First-principles data

According to r2SCAN+U, the (010) surface plane of VTaCa2O6 (P21/c) (outermost layer 2 O, subsurface Ca, from the bulk band edges) has an electron affinity of 3.57 eV.